Simulation summary

[HSE06-D3(BJ) on r²SCAN+rVV10 geometries] one Se atom on an unsupported h-BN monolayer with a 21.8° misorientation tilt boundary of five- and seven-membered rings bearing N–N bonds, arriving from underneath, at its landing site on the relaxed, face-asymmetric defect (remark: bonds of the sheet break open; the gap may be that of the cell's other boundary): theoretical E_LUMO − E_HOMO at Γ (96 sheet atoms per periodic cell) = 4.24 eV
[HSE06-D3(BJ) on r²SCAN+rVV10 geometries] one Si atom on an unsupported h-BN monolayer with a 21.8° misorientation tilt boundary of five- and seven-membered rings bearing B–B bonds, arriving from underneath, at its landing site on the relaxed, face-asymmetric defect (remark: the gap may be that of the cell's other boundary): theoretical E_LUMO − E_HOMO at Γ (96 sheet atoms per periodic cell) = 2.97 eV
[HSE06-D3(BJ) on r²SCAN+rVV10 geometries] one Ar atom on free-standing monolayer h-BN with a triangular 16-atom hole (ten B and six N) whose 12 rim atoms are replaced by O, weakly bound in the physisorption well above the upper face, relaxed defect asymmetric between its faces: theoretical E_LUMO − E_HOMO at Γ (112 sheet atoms per periodic cell) = 6.04 eV
[r²SCAN+rVV10] one O atom on a suspended h-BN monolayer with a N-centred tetravacancy (the N and its three nearest neighbours removed), at the deepest site (remark: bonds of the sheet break open): theoretical E_LUMO − E_HOMO at Γ (68 sheet atoms per periodic cell) = 0.24 eV